{"formula": "HfZrO4", "sg": "Pc", "case": "+0.75% biaxial strain in the (010) plane", "xc": "DFT-PBE", "m_h* (harmonic average over directions) [m_0]": 1.880, "elastic strain energy [meV/atom]": 1.626, "average in-plane stress (tensile positive) [GPa]": 3.221}
{"formula": "InAl3O6", "sg": "Pm", "xc": "DFT-PBE", "m_h* (harmonic average over directions) [m_0]": 2.993}
{"formula": "CaLa2SnO6", "sg": "P21/c", "xc": "DFT-PBE", "remark": "doubtful", "m_h* (harmonic average over directions) [m_0]": 2.604}
{"formula": "Cd₄Mg₂S₃Se₃", "sg": "P3m1", "case": "under 4 GPa", "xc": "WC", "m_h* (harmonic average over directions) [m_0]": 0.373}
{"formula": "Ti₂HfBa₃O₉", "sg": "Amm2", "case": "uniaxial strain ∥ [001]: +2.4%", "xc": "DFT (r2SCAN)", "remark": "doubtful", "m_h* (harmonic average over directions) [m_0]": 1.330, "elastic strain energy [meV/atom]": 4.333}
{"formula": "NbTaLi₂O₆", "sg": "R-3", "xc": "DFT-PBE", "m_h* (harmonic average over directions) [m_0]": 1.899}
{"formula": "ordered Sc₀.₅In₀.₅N", "sg": "P2/m", "xc": "DFT-PBE", "remark": "doubtful", "m_h* (harmonic average over directions) [m_0]": 0.601}
{"formula": "LiOH", "sg": "P4/nmm", "case": "under biaxial strain of +2% in the (001) plane", "xc": "r2SCAN+D4", "m_h* (harmonic average over directions) [m_0]": 1.907, "elastic strain energy [meV/atom]": 1.400, "average in-plane stress (tensile positive) [GPa]": 1.513}